We ran optB88-vdW//rev-vdW-DF2 on AlH2(CH3)* dissociation to AlH(CH3)* + H* on the NiAl(110) surface exposing both Al and Ni (remark: this method puts whole depositions too far uphill) and found that its ΔE_rxn (species adsorbed separately) is -0.13 eV.

When the etch step *WF4 + *F → WF5(g) (the W is an adatom, and takes F from the terrace) on W(110) with 0.9 F per nm² on its terrace (1.13 nm² cell) is calculated with RPBE//r²SCAN+rVV10 (remark: not checked against measurements; the open-shell product is less sure), the ΔE_rxn (to separated products) is 2.91 eV, the energy to desorb the gaseous product is 2.28 eV and the ΔE_des of the volatile product from its most stable adsorbed configuration located is 2.35 eV.

When the reaction Ir(acac)* + H* → Ir* + Hacac* on Ir(111) (Hacac: acetylacetone (enol), acac: acetylacetonate) is calculated with optB88-vdW//rev-vdW-DF2 (remark: this method puts whole depositions too far uphill), the ΔE_rxn (species adsorbed separately) is 0.65 eV.

We ran optB88-vdW//rev-vdW-DF2 on the elementary step cyclo[C(O)CH2CHCHCHCHCHCH]* + O* -> cyclo[C(O)CHCHCHCHCHCHCH]* + OH* on the Cu(111) surface (remark: not checked against measurements) and found that its ΔE_rxn (species adsorbed separately) is -0.34 eV.

We ran r²SCAN on r²SCAN+rVV10 geometries on the reaction Si-CH3 + H2 → Si-H + CH4 of one molecule with one Si-CH3 bond in OSG (SiCOH) with two methyl groups per three Si atoms (modeled as Si27C18O45H54) (at one 1.84 Å bond picked as typical, with the attacked Si bonded to 3 O and 1 C, and the leaving C to 3 H and 1 Si at angles of 110°, 110° and 111° to the bond) (remark: the same calculation in r2SCAN+rVV10 missed its lab check on reaction energies; the glass is a bond-switching model) and found that its E_products − E_reactants (free molecule and empty glass as reactants, byproduct removed to the gas phase) is -0.15 eV.

We ran rev-vdW-DF2 on CH3NH2* dissociation to CH3NH* + H* on the NiSi(111) surface exposing both Ni and Si (remark: not checked against measurements) and found that its ΔE_rxn (species adsorbed separately) is -0.37 eV.

When the reaction Si-O + HF → Si-F + H-O of one molecule with one Si-O bond in organosilicate glass (SiCOH) with 25% of its bridges as Si-CH2-Si (Si32C16O48H32 model) (at one 1.63 Å bond picked for a low transition state, with the attacked Si bonded to 3 O and 1 C, and the leaving O to 2 Si at an angle of 138° to the bond) is calculated with rev-vdW-DF2 on r²SCAN+rVV10 geometries (remark: the same calculation in r2SCAN+rVV10 missed its lab check on reaction energies; the glass is a bond-switching model), the reaction energy relative to the gas-phase molecule and the pristine glass (negative = exothermic) is -0.34 eV.

When the etch step (*N)2SiF2 + HF(g) + MeOH(g) → (*N)SiF3 + *NH + CH3OH(g) (HF breaking the Si-N back bond, with MeOH as the proton's relay; once the site has reacted with 1 HF; the site also has a dative bond to *NH2) on β-Si3N4(0001) with surface group densities of 6.0 nm⁻² for NH2 and 6.0 nm⁻² for NH (1.50 nm² cell) is calculated with r²SCAN+rVV10 (remark: not checked against measurements; other bonds change too), the reaction energy E_rxn (separated reactants to separated products, best of the sites sampled) is -1.47 eV.